Computed values

Formula  Symmetry  System  Theory  Remark  Result
molybdenum interstitial in amorphous Zn₂SiO₄  -  q = +4 e, Fermi level in mid-gap, arithmetic mean over the global-minimum sites of the cells  r2SCAN+rVV10 on r2SCAN geometries  not checked against measurements; a learned potential made the glass  solution energy with bulk molybdenum as the reference state 0.43 eV; solution energy relative to a free Mo atom -5.56 eV
NH₂/H-terminated Si(100)-(2×1) (one of each per dimer, all NH₂ on the same side of the dimer row)  -  band of the antisymmetric C-H stretch of CH3 bonded to Si (6 modes per cell) at the reacting site after the step N-H* + SiMe3(NMe2) → N-SiMe3* + HNMe2, slab model with a cell area of 1.2 nm²  rev-vdW-DF2  not checked against measurements; the product may have lower forms  IR intensity per cell with the field normal to the surface 24 km/mol
TiN(100) (clean surface)  -  reaction [C2H5O]* + Ru(tmm)(CO)3 → [C2H5O]Ru(tmm)(CO)2* + CO (Ru(tmm)(CO)3 = tricarbonyl(trimethylenemethane)ruthenium) at a full inhibitor layer of ethanol (bound by EtOH → C2H5O* + ½ H2; 6.7 per nm²), 1.78 nm² periodic slab model  optB88-vdW//r2SCAN+rVV10  not checked against measurements; from a constrained structure, not a true saddle; its electronic state is in doubt  activation barrier from the adsorbed state 5.54 eV
gas-phase reaction HfCpCl3 + cyclo[CH2SiH2CH2SiH2] → Hf(CH2SiH2CH2SiH2Cl)CpCl2  -  second reactant: a molecular model of a carbosilane ring of two Si; surface modeled: a low-k organosilicate  r2SCAN-D4//ωB97X-D3(BJ)  not checked against measurements  ΔrH(298 K) -5.6 kJ mol⁻¹
CHCHCHCHCHC adsorbed on the Rh(111) surface  -  -  rev-vdW-DF2  -  minimum adsorbate–surface C–Rh distance 1.96 Å; maximum C-C bond length within the adsorbate 1.47 Å
gas-phase reaction SiMe2Cl2 + HF → SiMeFCl2 + CH4  -  -  CCSD(T)//PBE0-D3(BJ)  not checked against measurements; the barrier from the reactants' complex may be much higher  one-step barrier height in enthalpy at 298 K with respect to the free reactants 165.5 kJ mol⁻¹
amorphous InGaZnO_x (In/Ga/Zn molar ratio 1/3/2)  -  Ga atom (with a share of the trapped electrons; neighbours O at 1.91, 1.92 and 1.95 Å; nearest metal Zn at 2.37 Å; 2.94 Å from the defect) at interstitial H (charge -1; as a hydroxyl; nearest metals Ga at 2.3 Å, Zn at 2.5 Å, Ga at 2.8 Å, Zn at 2.8 Å and Ga at 2.9 Å)  r²SCAN  a learned potential made the glass; metals trap two of the electrons, and in HSE06 such forms are almost never as stable as charge +1  increase in s-electron count within the atomic sphere relative to the same atom without the defect 0.16
hafnium-doped wurtzite Al₀.₇₅Sc₀.₂₅N (6.25% of the cation sites) with 2.08% compensating cation vacancies  -  (0001) film, +1% epitaxial strain, one Al₃₂Sc₁₂Hf₃N₄₈ SQS supercell  GGA-PBEsol  not checked against measurements  lattice parameter a 3.315 Å; lattice constant c 4.834 Å
gaseous GeCl3(NMe2)⁻  -  doublet, anion of: trichloro(dimethylamino)germane  ωB97X-D3(BJ)  -  minimum Ge–Cl distance between central atom and ligand 2.226 Å; longest Ge–Cl distance from the central atom to a ligand 2.399 Å; d(Ge–N) 1.861 Å; minimum bond angle θ(Cl–Ge–Cl) 100 deg; widest Cl–Ge–Cl angle 148 deg; smallest Cl–Ge–N valence angle 97 deg
carbon  Fd-3m  substitutional oxygen, defects of charge +2 at 1 × 10²⁰ cm⁻³, no scattering by free electrons or holes  PBEsol (partly with r2SCAN force constants) + T-matrix and Boltzmann transport  the same calculation in r2SCAN missed its lab check on dopants that give free carriers; from a small supercell, whose images affect the defect strongly  ⟨τph-def⁻¹⟩ at 4 THz (IFC perturbation only) 2.0 ns⁻¹; ⟨τph-def⁻¹⟩ at 6 THz (IFC perturbation only) 21 ns⁻¹; ⟨τph-def⁻¹⟩ at 8 THz (IFC perturbation only) 410 ns⁻¹; ⟨τph-def⁻¹⟩ at 12 THz (IFC perturbation only) 65 ns⁻¹; ⟨τph-def⁻¹⟩ at 16 THz (IFC perturbation only) 40 ns⁻¹; ⟨τph-def⁻¹⟩ at 24 THz (IFC perturbation only) 62 ns⁻¹
uncovered (110) face of molybdenum  -  C atom (bonded to 3 H and C, and to Mo of the surface) of intact adsorbed acetylacetone (enol), surface coverage 0.89 nm⁻²  RPBE ΔSCF on r2SCAN+rVV10 geometries  its lab check passed, but had no case like this  C 1s core-level binding energy (CLBE, Fermi-level reference, aligned to one measured peak) 285.12 eV
unsupported (-111) nanosheet comprising 2 cationic layers of m-ZrO₂ (P21/c)  -  H₂O uptake: 4 per 44 Å² per face  LDA on r2SCAN+rVV10 geometries  not checked against measurements; some molecules are loosely bound and turn easily; sensitive to the arrangement of H  absolute value of the vacuum-level discontinuity across the film 0.00 eV